crystal  case  method  remark  result
Sn 4-mer on monolayer hexagonal BN  prior to any reaction with the substrate  DFT-PBEsol  the same calculation in r2SCAN+rVV10 missed its lab check  total energy difference, heaped or upright configuration minus flat-lying configuration 0.19 eV
aluminum nitride AlN  Fe replacing Al, N↑ − N↓ equivalent to 4 μB at q = +1 and 5 μB at q = 0  r2SCAN + one-dimensional multiphonon theory with HSE06 coupling  near or past the s-wave limit, so it only shows fast capture; such values missed their lab check badly, and real capture can be far faster  direct nonradiative multiphonon hole capture cross section at T = 300 K, initial charge state 0 2.8e-14 cm²